orthorhombic H₂Cd₂SiO₅ in #44; revTPSS; electron effective mass 0.40 m_0
rhombohedral ordered ZnSe₀.₂Te₀.₈ in #160; DFT (PBEsol); electron effective mass 0.10 m_0
monoclinic La₃YO₆ in #6, (001) plane strained biaxially by -1.5%, remaining dimensions unchanged; SCAN; electron effective mass 1.23 m_0
monoclinic Ga₅AlN₆ in #8; DFT (PBE); electron effective mass 0.18 m_0
rhombohedral In₅Cl₉ in #167, under 1.5 GPa; revTPSS; electron effective mass 0.61 m_0
orthorhombic Pd₃Nb₂Se₈ in #55; DFT (PBE); electron effective mass 0.50 m_0
ScBiSb₂Se₆, 2D slab; DFT (r2SCAN); electron effective mass 0.23 m_0
tetragonal magnesium titanate (MgTiO₃) in #99; mBJ (remark: doubtful); electron effective mass 1.41 m_0
monoclinic In₃GaAlN₅ in #8; DFT (PBE); electron effective mass 0.06 m_0
trigonal ordered Ga₀.₅Al₀.₅P in #156, under 0.5 GPa; DFT (PBE); electron effective mass 0.30 m_0
tetragonal Li₂SrNb₂O₇ in #139; DFT (PBE); electron effective mass 0.42 m_0
MgGeO3 in C2/m, +2% biaxial strain in the (001) plane; DFT (PBEsol); electron effective mass 0.34 m_0
cubic double perovskite Sr₂GaSbO₆, ε_biax = +2% in the (110) plane; PW91; electron effective mass 0.18 m_0
rhombohedral Y₂ZnO₄ in #160; DFT (PBE); electron effective mass 0.39 m_0
cotunnite (lead(II) chloride), (001) plane strained biaxially by +4.5%, remaining dimensions unchanged; DFT (PBEsol) (remark: doubtful); electron effective mass 0.91 m_0
tetragonal Ca₂CdSnCl₈ in #99; PBE+D3(BJ); electron effective mass 0.45 m_0
cubic titanium dioxide (TiO₂) in #227, (110) plane strained biaxially by -2.25%, remaining dimensions unchanged; DFT (PBEsol); electron effective mass 0.89 m_0 [lab value: unstrained TiO2 (anatase, I41/amd): electron mass 1 m_e (approximate)]
monoclinic ordered Cd₀.₅Zn₀.₅S in #6, ε_biax = +0.75% in the (001) plane; DFT (PBEsol); electron effective mass 0.14 m_0
cubic lithium bismuthide in #225, uniaxially strained by -1.5% along [111]; DFT (PBEsol); electron effective mass 0.35 m_0
tetragonal CdSnO₂ in #129, under 0.5 GPa; DFT (LDA); electron effective mass 0.46 m_0
rhombohedral Mg₆ZnS₇ in #166, uniaxially strained by -2% along [0001]; DFT (PBEsol) (remark: doubtful: the result may have an error that comes from the set-up or the analysis); electron effective mass 0.40 m_0
GeSb₂STe₃, 2D slab; DFT (PBEsol); electron effective mass 0.12 m_0
Zr3Ge3N8 in Imm2, +1% uniaxial strain along [001]; DFT (PBEsol); electron effective mass 0.26 m_0
tetragonal zirconium oxysulfide, (001) plane strained biaxially by +1.5%, remaining dimensions unchanged; DFT (r2SCAN); electron effective mass 0.46 m_0
calcite calcium carbonate, shear strain of +2.25% between the [11̄00] and [0001] directions; DFT (PBE) (remark: doubtful); electron effective mass 1.81 m_0
monoclinic Cd₂Sc₂InGaO₈ in #12, (010) plane strained biaxially by -3%, remaining dimensions unchanged; SCAN; electron effective mass 0.29 m_0
orthorhombic TiSi₂O₆ in #21, (100) plane strained biaxially by +2.4%, remaining dimensions unchanged; DFT (PBE); electron effective mass 2.56 m_0
monoclinic Na₂CoSnO₄ in #12, (001) plane strained biaxially by +2%, remaining dimensions unchanged; DFT (PBE) (remark: doubtful: the gap is so narrow that the bands may be inverted); electron effective mass 0.69 m_0
monoclinic ordered Ga₁.₅Al₀.₅O₃ in #8, uniaxially strained by +1% along [010]; DFT (LDA); electron effective mass 0.27 m_0
trigonal HfSn₂SiO₈ in #156; DFT (r2SCAN); electron effective mass 0.70 m_0
SrAl2SnO6 in R32; DFT (PBE); electron effective mass 0.25 m_0
rocksalt quicklime in #225; DFT (PBEsol); electron effective mass 0.56 m_0 [lab value: CaO (phase not stated): electron mass 0.68 m_e (700 to 800 K, polaron, Hall mobility)]